Q: What does PBEsol give for Ti2Te (Cmcm)?
A: The formation energy is -0.5 eV/atom.

Task: estimate the HSE06 result for FeGe2F6 (P-1) (-1% biaxial strain in the (001) plane).
Answer: net magnetization 0.4 Bohr magnetons per atom

Q: What does WC give for InCrF6 (R-3) (remark: doubtful)?
A: The hole conductivity effective mass (directional harmonic mean) is 6.738 m_0.

Task: estimate the r2SCAN result for PbGe3Te4 (R3m) (at 3 GPa).
Answer: lowest photon energy hν with α ≥ 10 μm⁻¹ 1.046 eV, reflectivity R(λ = 589 nm) 62.91 %, real refractive index (589 nm) 5.003, imaginary part of the refractive index at 589 nm 4.234, real refractive index (193 nm) 0.975 and imaginary part of the refractive index at 193 nm 2.039